First-principles data

Formula  Case  Theory  Remark  Fermi energy relative to the Si VBM at which charge states +2 and +1 are equally stable [eV]
O vacancy near the interface of SiO2-on-Si(001) (structure model 3)  5.6 Å into the amorphous SiO2 from interface 1, at a site bonded to 2 Si  HISS  one site in one model; a metastable level in HSE06; includes a wider rearrangement of the stack; not converged with the cell's size; the same calculation in HSE06 missed its lab check  1.35